Computed values

At the SCAN level, Co1 Pt1 Zr2 (Pmc2_1) shows a DOS within ~0.4 eV of EF of 0.747 states/eV per atom.
At the r²SCAN level, BaCaAg2Zn2 (C2/m) shows a DOS within ~0.4 eV of EF of 0.619 states/eV per atom.
According to GGA-PBEsol, Cl substituting for B in YPt6B2 (P-31m) (1 in 6) has a DOS within ~0.4 eV of EF of 0.327 states/eV per atom.
According to HSE, a sheet of GeTiTe3 (remark: doubtful: a missing or small moment may come from starting with too little spin, or none) has a DOS within ~0.4 eV of EF of 0.536 states/eV per atom.
According to r²SCAN, the Ni_Cu defect in Cu1 Pt6 W1 (P4/mmm) (1 in 4) has a DOS within ~0.4 eV of EF of 0.650 states/eV per atom, a spin polarisation of the electronic states near the Fermi level of -6.57 %, a total spin magnetic moment of the cell of 2.055 Bohr magnetons and a maximum atom-resolved spin moment of 1.198 Bohr magnetons.
At the GGA-PBEsol level, Pd substituting for Au in Ba2AuAg3Sn4 (P-4m2) (1 in 4) shows a DOS within ~0.4 eV of EF of 0.481 states/eV per atom.
At the v2-sregTM level, In1 Mg1 Pd14 (P4/mmm) shows a DOS within ~0.4 eV of EF of 1.171 states/eV per atom.
At the rVV10 level, LiCa5Zn5Sn (Imm2) shows a DOS within ~0.4 eV of EF of 0.556 states/eV per atom.